HfZr3O8 (P1); rev-vdW-DF2 (remark: doubtful: it includes the strain energy of another functional's geometry); ΔE_mix vs. Pca21 ZrO2 and Pca21 HfO2 0.281 meV/atom
monoclinic ordered Hf0.5Zr0.5O2 (Pc); HSE06 (remark: doubtful: it includes the strain energy of another functional's geometry); ΔE_mix vs. Pca21 ZrO2 and Pca21 HfO2 0.215 meV/atom